Calculated properties

- corundum (Al2O3), Vac_O-N_O associate, net spin moment: 1 μB for charge +2, 0 μB for charge +1, metastable defect configuration for charge +2: HSE06 hybrid DFT (remark: such values missed their lab check) relaxation energy in charge state +2, from the equilibrium geometry of charge state +1 1.46 eV, Huang-Rhys parameter for charge state +2, from the relaxed geometry of charge state +1 22, effective harmonic phonon energy of the q = +2 potential energy curve in the +2/+1 configuration coordinate diagram 58 meV, relaxation energy in charge state +1, from the equilibrium geometry of charge state +2 1.55 eV, Huang-Rhys parameter for charge state +1, from the relaxed geometry of charge state +2 22, effective harmonic phonon energy of the q = +1 potential energy curve in the +2/+1 configuration coordinate diagram 64 meV